According to PET-OMat-S (machine-learned potential), AuGeP2 [I-42d] (remark: without LO-TO splitting) has a highest zone-center phonon frequency of 339 cm⁻¹.
According to rVV10, AlGaSe3 [Cmc21] (remark: without LO-TO splitting) has a highest zone-center phonon frequency of 312 cm⁻¹.
According to DFT (PBEsol), AgIn4Zr5 [P4/mmm] (remark: without LO-TO splitting) has a highest zone-center phonon frequency of 194 cm⁻¹.
According to MEAM (force field), Cu7Pt3 [C2/m] (remark: without LO-TO splitting) has a highest zone-center phonon frequency of 202 cm⁻¹.
At the EAM (force field) level, AgPdZr4 [P4/mmm] (remark: without LO-TO splitting) shows a highest zone-center phonon frequency of 192 cm⁻¹.
According to DFT (PBEsol), Co3Ga2Mn [Cmmm] (remark: without LO-TO splitting) has a highest zone-center phonon frequency of 285 cm⁻¹.
At the EAM (force field) level, Cu2Ni7 [P-31m] (remark: without LO-TO splitting) shows a highest zone-center phonon frequency of 266 cm⁻¹.
According to SevenNet-0 (machine-learned potential), Sc6Al2O [Fm-3m] (remark: without LO-TO splitting) has a highest zone-center phonon frequency of 359 cm⁻¹.
According to PET-OMat-S (machine-learned potential), AsMoNi [P-62m] (remark: without LO-TO splitting) has a highest zone-center phonon frequency of 284 cm⁻¹.
According to DFT (PBEsol), ordered Mg0.2Cd0.8O [I4/m] (remark: without LO-TO splitting) has a highest zone-center phonon frequency of 421 cm⁻¹.
According to DFT (PBEsol), Hf2MoSi2 [P4/mbm] (remark: without LO-TO splitting) has a highest zone-center phonon frequency of 468 cm⁻¹.
At the PET-OMat-S+D3(BJ) (machine-learned potential) level, CsTe2Ti [C2/c] (remark: without LO-TO splitting) shows a highest zone-center phonon frequency of 287 cm⁻¹.
At the DFT (PBEsol) level, F4La2S2Sr [I4/mmm] (remark: without LO-TO splitting) shows a highest zone-center phonon frequency of 377 cm⁻¹.
At the DFT (PBEsol) level, Hf3NbCN2 [Imm2] (remark: without LO-TO splitting) shows a highest zone-center phonon frequency of 609 cm⁻¹.
According to DFT (r2SCAN), RuAgCu2 [P3m1] (remark: doubtful; without LO-TO splitting) has a highest zone-center phonon frequency of 243 cm⁻¹.
At the MACE-MPA-0 (machine-learned potential) level, BaGeNi2 [R-3m] (remark: without LO-TO splitting) shows a highest zone-center phonon frequency of 216 cm⁻¹.